First-principles data

SiGe (R3m) by rMS-RPBEl → energy per atom referenced to the P4322 atomic arrangement 3.861 meV per atom